DFT results

Crystal  System  Theory  Remark  Result
isolated system of one neutral cadmium atom and one neutral tungsten atom  state: lowest found, energy reference: free atoms  scalar-relativistic MP2  not checked against measurements  interaction energy (0.45 Å apart) 5476.3 eV; interaction energy (0.9 Å apart) 422.5 eV; interaction energy (1 Å apart) 261.7 eV
an isolated pair of neutral Ca and Cd atoms  lowest electronic state found, relative to the separate atoms  scalar-relativistic CCSD(T)  not checked against measurements  interaction energy (2.2 Å apart) 3.333 eV; interaction energy (2.4 Å apart) 1.920 eV; interaction energy (2.6 Å apart) 1.071 eV; interaction energy (2.8 Å apart) 0.568 eV; interaction energy (3 Å apart) 0.278 eV; interaction energy (3.25 Å apart) 0.090 eV
an isolated pair of neutral Ba and Ir atoms  lowest electronic state found, relative to the separate atoms  scalar-relativistic MP2  not checked against measurements; lacks spin-orbit coupling, which matters here; far from CCSD(T), as second order isn't enough  interaction energy (1.8 Å apart) 1.542 eV; interaction energy (2 Å apart) -3.287 eV
an isolated pair of neutral Ni and Ru atoms  lowest electronic state found, relative to the separate atoms  scalar-relativistic MP2  not checked against measurements; less sure, as one determinant describes the pair poorly  interaction energy (0.8 Å apart) 311.9 eV; interaction energy (0.9 Å apart) 183.5 eV; interaction energy (1 Å apart) 109.5 eV; interaction energy (1.2 Å apart) 37.24 eV; interaction energy (2 Å apart) -2.840 eV
isolated system of one neutral silicon atom and one neutral titanium atom  state: lowest found, energy reference: free atoms  scalar-relativistic ωB97M-V  not checked against measurements  interaction energy (0.45 Å apart) 923.4 eV; interaction energy (0.5 Å apart) 685.8 eV; interaction energy (0.6 Å apart) 409.4 eV; interaction energy (0.7 Å apart) 265.6 eV; interaction energy (0.8 Å apart) 176.5 eV; interaction energy (0.9 Å apart) 113.2 eV
isolated system of one neutral nickel atom and one neutral technetium atom  state: lowest found, energy reference: free atoms  scalar-relativistic r²SCAN  not checked against measurements; r2SCAN's free Tc atom has a configuration that isn't the lowest in CCSD(T)  interaction energy (1.5 Å apart) 6.742 eV; interaction energy (1.6 Å apart) 2.718 eV; interaction energy (1.8 Å apart) -1.276 eV; interaction energy (2 Å apart) -2.530 eV
isolated system of one neutral copper atom and one neutral krypton atom  state: lowest found, energy reference: free atoms  scalar-relativistic LDA  not checked against measurements  interaction energy (1.2 Å apart) 42.61 eV; interaction energy (1.3 Å apart) 27.00 eV; interaction energy (1.4 Å apart) 16.96 eV; interaction energy (1.5 Å apart) 10.50 eV; interaction energy (1.6 Å apart) 6.373 eV; interaction energy (1.8 Å apart) 2.135 eV
isolated system of one neutral nickel atom and one neutral tungsten atom  state: lowest found, energy reference: free atoms  scalar-relativistic ωB97M-V  not checked against measurements; lacks spin-orbit coupling, which matters here  interaction energy (1.6 Å apart) 4.957 eV; interaction energy (1.8 Å apart) 0.670 eV; interaction energy (2 Å apart) -0.884 eV
isolated system of one neutral hydrogen atom and one neutral calcium atom  state: lowest found, energy reference: free atoms  scalar-relativistic PBE0  not checked against measurements  interaction energy (0.6 Å apart) 42.40 eV; interaction energy (0.7 Å apart) 26.55 eV; interaction energy (0.8 Å apart) 17.31 eV; interaction energy (0.9 Å apart) 11.45 eV; interaction energy (1 Å apart) 7.520 eV; interaction energy (1.1 Å apart) 4.722 eV
isolated system of one neutral krypton atom and one neutral tin atom  state: lowest found, energy reference: free atoms  scalar-relativistic MP2  not checked against measurements  interaction energy (0.4 Å apart) 5127.2 eV; interaction energy (0.45 Å apart) 3613.2 eV; interaction energy (0.5 Å apart) 2627.9 eV; interaction energy (0.6 Å apart) 1504.8 eV; interaction energy (0.7 Å apart) 912.4 eV; interaction energy (0.8 Å apart) 557.4 eV
isolated system of one neutral aluminum atom and one neutral molybdenum atom  state: lowest found, energy reference: free atoms  scalar-relativistic LDA  not checked against measurements  interaction energy (0.2 Å apart) 10068.5 eV; interaction energy (0.25 Å apart) 6177.2 eV; interaction energy (0.3 Å apart) 4024.4 eV; interaction energy (0.35 Å apart) 2770.6 eV; interaction energy (0.4 Å apart) 1992.5 eV; interaction energy (0.45 Å apart) 1458.0 eV
an isolated pair of neutral Ge and Rh atoms  lowest electronic state found, relative to the separate atoms  scalar-relativistic ωB97M-V  not checked against measurements  interaction energy (0.3 Å apart) 8996.9 eV; interaction energy (0.35 Å apart) 6010.2 eV; interaction energy (0.4 Å apart) 4183.2 eV; interaction energy (0.45 Å apart) 3026.2 eV; interaction energy (0.5 Å apart) 2171.8 eV; interaction energy (0.6 Å apart) 1143.2 eV